Calculations on the reaction MoF5* + H* → MoF4* + HF* on Si-terminated tetragonal MoSi2(112) with optB88-vdW//rev-vdW-DF2 (remark: this method puts whole depositions too far uphill) yield a reaction energy (each species adsorbed separately) of 1.12 eV.

With RPBE//rev-vdW-DF2, we obtain for splitting of chemisorbed C2H6 into adsorbed C2H5 and a hydrogen adatom on Al-terminated Al3Ta(110) (remark: not checked against measurements) a reaction energy (each species adsorbed separately) of 0.74 eV.